DFT results

## surface reaction P2_ads → 2 P_ads at the Al/Co-terminated (110) surface of CoAl
harmonic transition-state theory on r2SCAN+rVV10//rev-vdW-DF2 results
remark: the same calculation in rev-vdW-DF2 missed its lab check on barriers; the saddle has no imaginary mode on a rigid slab; the slab's lower magnetic state isn't used
base-10 logarithm of the forward reaction rate constant in s⁻¹ at 200 °C: 9.8
base-10 logarithm of the forward reaction rate constant in s⁻¹ at 300 °C: 10.3
base-10 logarithm of the forward reaction rate constant in s⁻¹ at 400 °C: 10.7
lg(k_rev/s⁻¹) at 300 °C, site-normalised, unit coverages: 3.4